Ti4N4SO (space group Cm) by LDA → m_h* (harmonic average over directions) 3.068 m_e